When the (121) face of (SF3)(BF4) in I-4 is calculated with r²SCAN+rVV10 (remark: perhaps lowered by a distortion), the surface energy γ is 0.09 J m-2.
We ran HSE06 on Cs2TlSbTe3 in P2_13 and found that its calculated smallest direct band-gap energy Eg,dir is 2.20 eV, its calculated electronic band gap Eg with SOC included is 1.95 eV, its D_calc is 5.00 g/cm^3 and its E_hull (compound itself excluded from the hull) is -7 meV per atom.
When Ba12Hf6Zr5TiO36 in Pmmm is calculated with PBEsol, the bulk modulus B0 is 167 GPa.
When Ni2BeSi3 in P-4m2 is calculated with r²SCAN, the cell volume per atom is 12.3 Å³/atom.